Simulation summary

Task: estimate the r2SCAN+D3(BJ) result for VMoSSe3 (P3m1, No. 156).
Answer: net moment 0.16 μB/atom

Q: What does LDA give for Zr4CdGa (I422, No. 97) (+2% strain along the [110] axis, no transverse cell relaxation)?
A: The density of states within about 0.2 eV of the Fermi level is 1.146 states/eV per atom.